Simulation summary

Compound; Space group; Case; Method; Remark; Result
CoNiGeSi; P21; -1% biaxial strain in the (100) plane; PBEsol; -; "DOS(E_F) 0.455 states/eV per atom; strain energy 2.096 meV per atom; avg. in-plane stress (+ = tension) -2.878 GPa"
CrSn2; P6422; -; PBE; not the ground state; "DOS(E_F) 0.826 states/eV per atom; highest spin magnetic moment among all atomic sites 3.334 μ_B"
trigonal Ba2TiNbS6; P-3m1; -; LDA; -; DOS(E_F) 0.110 states/eV per atom
rhombohedral V2CO; R-3m; under biaxial strain of +2% in the (0001) plane; PBEsol; -; "DOS(E_F) 0.556 states/eV per atom; mean carrier speed at the Fermi energy 3.799 10⁵ m/s; strain energy 10.89 meV per atom; avg. in-plane stress (+ = tension) 9.607 GPa"
rhombohedral ordered PtSi0.25Ge0.75; R3; in the Ni4SiGe3 lattice; PBE; -; DOS(E_F) 0.249 states/eV per atom
orthorhombic MnWCoNi; Fmmm; -; LDA; -; DOS(E_F) 1.365 states/eV per atom
1T-PtSe2; P-3m1; -; r2SCAN; -; DOS(E_F) 0.210 states/eV per atom
MgP2ZrS6; -; sheet, on the lattice of MgP2TiS6; PBEsol; -; DOS(E_F) 0.562 states/eV per atom
rhombohedral TaZrSi2; R-3m; under biaxial strain of -2% in the (0001) plane; PBEsol; -; "DOS(E_F) 0.626 states/eV per atom; strain energy 5.291 meV per atom; avg. in-plane stress (+ = tension) -2.602 GPa"
tetragonal Sn2CGe; P-4m2; P = 6 GPa; LDA; -; DOS(E_F) 0.078 states/eV per atom
hexagonal MoP; P6_3/mmc; under biaxial strain of +3% in the (0001) plane; LDA; -; "DOS(E_F) 0.406 states/eV per atom; mean carrier speed at the Fermi energy 6.038 10⁵ m/s; strain energy 30.14 meV per atom; avg. in-plane stress (+ = tension) 10.63 GPa"
TiMoSe4; P-6m2; at 6 GPa; r2SCAN+rVV10; -; DOS(E_F) 0.250 states/eV per atom
orthorhombic ordered TiGa0.25Al0.75; Pmmm; under biaxial strain of +1.5% in the (010) plane; PBE; -; "DOS(E_F) 0.865 states/eV per atom; avg. in-plane stress (+ = tension) 3.206 GPa"
BaCaTiNbO6; P4mm; at 5 GPa; AM05; -; DOS(E_F) 0.205 states/eV per atom
tetragonal In2SbBi; P4mm; P = 6 GPa; LDA; -; "DOS(E_F) 0.390 states/eV per atom; mean carrier speed at the Fermi energy 7.280 10⁵ m/s"
hexagonal RhPb; P6_3/mmc; in the RhSn lattice; PBE; -; "DOS(E_F) 0.340 states/eV per atom; mean carrier speed at the Fermi energy 8.131 10⁵ m/s"